DFT results

Compound	Theory	net change in energy since the start [eV]
Si: the Si(001) surface with 2 Br and 1 H added, and 2 Si removed, structure 9d7768	PBEsol	0.60